The band of the O-H stretch of OH bonded to Hf (the higher in wavenumber of 2 such; one mode per cell) at the reacting site after the step O-H* + O-Hf(OH)3* → (O)2Hf(OH)2* + H2O (earlier: HfCl4 binds at O-H and loses Cl as HCl, then H2O replaces the grafted group's Cl with OH, releasing HCl (three times)) on OH-terminated amorphous SiO2 (4.1 OH nm⁻²) (lateral cell size 1.5 nm²) was studied in r²SCAN+rVV10 (remark: such values missed their lab check in r2SCAN+rVV10; one small patch, and a learned potential made the glass; the product may have lower forms), where its harmonic vibrational wavenumber ν̃ equals 3919 cm⁻¹, its Morse-corrected vibrational frequency equals 3733 cm⁻¹ and its harmonic wavenumber ν̃ of the deuterated analogue (D instead of H) equals 2857 cm⁻¹.
An yttrium atom occupying a hafnium lattice site paired with a carbon atom occupying an oxygen lattice site in monoclinic hafnium dioxide (charge-state-specific ground-state geometry) was studied in DD-r²SCAN (remark: not checked against measurements), where its relaxation volume in charge state 0 equals 10.0 Å3.